First-principles data

Ti3NbC2N2 in Cmmm was studied in optB88-vdW (remark: doubtful: it includes the strain energy of another functional's geometry), where its formation energy equals -1.38 eV per atom.